We ran EAM (force field) on the (110) face of CoMoTaTi (space group F-43m) (8.7 Å film) and found that its surface energy per unit area is 1.83 J m⁻².
We ran PET-OMAD-S (machine-learned potential) on MoRh3Zn2 (space group P4/mmm) and found that its volume per atom is 13.5 Å³ per atom.
When Na3Rb2Br5 (space group C2/m) is calculated with r²SCAN+D3(BJ)-ATM, the m_e* is 0.36 mₑ.
When a neutral sulfur vacancy defect (Vac_S) in Co2FeS4 (space group I41/amd) (28-atom cell) is calculated with r2SCAN meta-GGA, the avg. 1NN radial relaxation around the defect (+ outward, − inward) is -0.105 Å and the maximum displacement of a host atom from its unrelaxed position is 0.372 Å.